Computed values

LiCa2Mg (Fm-3m), (110) surface, 8.4 Å film by PET-OMat-S (machine-learned potential) => surface energy γ 0.4 J m-2
(101) L10 PdZn surface (P4/mmm), 13.3 Å film by DFT (LDA) (remark: doubtful: it includes the strain energy of another functional's geometry) => surface energy γ 1.6 J m-2
Cd2SeTe (P3m1), (11-20) surface, 9.1 Å film by revPBE => surface energy γ 0.1 J m-2
(11-20) C2SiZr surface (P63mc), 8.2 Å film by PET-MAD-S 1.6 (machine-learned potential) => surface energy γ 1.1 J m-2
(010) HfNZr surface (Cmmm), 15.4 Å film by PET-MAD-S 1.6 (machine-learned potential) => surface energy γ 2.3 J m-2
SnSiO4 (Cmmm), (010) surface, 12.9 Å film by DFT (LDA) => surface energy γ 1.5 J m-2
(10-10) AuMg5 surface (R32), 4.6 Å film by DFT-PBE => surface energy γ 0.8 J m-2
(001) rock-salt yttrium antimonide surface, 18.3 Å film by DFT-PBEsol => surface energy γ 0.6 J m-2
(11-20) ordered CdS0.5Se0.5 surface (P3m1), 6.4 Å film by DFT-PBEsol (remark: doubtful: it includes the strain energy of another functional's geometry) => surface energy γ 0.4 J m-2
(110) CsCl-type MnNi surface, 6.2 Å film by vdW-DF-cx => surface energy γ 2.5 J m-2
(010) NiRb2Te2 surface (Immm), 12.3 Å film by rev-vdW-DF2 (remark: doubtful: it includes the strain energy of another functional's geometry) => surface energy γ 0.5 J m-2
(010) MoTi surface (Cmmm), 11.7 Å film by r2SCAN+SOC => surface energy γ 2.3 J m-2
NbMo (Cmmm), (010) surface, 11.5 Å film by SevenNet-0 (machine-learned potential) => surface energy γ 2.4 J m-2
(100) Ge2O8SiZr surface (Cmmm), 9.3 Å film by DFT-PBE (remark: doubtful: it includes the strain energy of another functional's geometry) => surface energy γ 0.8 J m-2
(11-20) ordered Hf0.5Zr0.5N surface (P-6m2), 6.3 Å film by PET-OMAD-S (machine-learned potential) => surface energy γ 2.5 J m-2
(100) AsIn3P2 surface (I-4m2), 6.4 Å film by PET-OMat-S (machine-learned potential) => surface energy γ 0.6 J m-2
(11-20) Ca2ClF3 surface (R3m), 3.9 Å film by DFT-PBE => surface energy γ 0.4 J m-2
breithauptite (nickel antimonide) (P63/mmc), (10-10)-oriented surface, 6.8 Å film by DFT (LDA) => surface energy γ 1.2 J m-2
In3PSb2 (P3m1), (11-20) surface, 6.8 Å film by PET-MAD-S 1.6 (machine-learned potential) => surface energy γ 0.5 J m-2
Fe (iron) (Fm-3m), (001)-oriented surface, 10.3 Å film by EAM (force field) => surface energy γ 1.5 J m-2; vs experiment: Fe (phase not stated): mean surface energy 2 J/m² (high temperature, creep of wires)
TaP (tantalum phosphide) (I41md), (110)-oriented surface, 5.9 Å film by DFT (r2SCAN) => surface energy γ 2.4 J m-2
(11-20) C2HfSi surface (R3m), 5.0 Å film by PET-MAD-S 1.6 (machine-learned potential) => surface energy γ 1.9 J m-2
(010) AlCu2InO4 surface (C2/m), 7.5 Å film by DFT (LDA) => surface energy γ 1.1 J m-2
(10-10) hcp iridium surface (P63/mmc), 14.1 Å film by PET-OMat-S (machine-learned potential) => surface energy γ 2.2 J m-2